According to HSE06 with independent particles, chalcopyrite silver aluminium diselenide (#122) (wavelength: 589) has an optical absorption coefficient at 589 nm (HSE06 bands) of 0 per μm and an electronic contribution to the relative permittivity from HSE06 bands at the independent-particle level of 5.66. According to HSE06 with independent particles, MgAl2GeN4 (Pmn21) (wavelength: 589) has an optical absorption coefficient at 589 nm (HSE06 bands) of 0 per μm, an electronic contribution to the relative permittivity from HSE06 bands at the independent-particle level of 4.07 and a HSE06 Abbe number of 39.0. According to HSE06 with independent particles, trigonal zirconium phosphite (Zr(HPO3)2) (#164) (wavelength: 589) has an optical absorption coefficient at 589 nm (HSE06 bands) of 0 per μm, an electronic contribution to the relative permittivity from HSE06 bands at the independent-particle level of 2.77 and a HSE06 Abbe number of 50.2.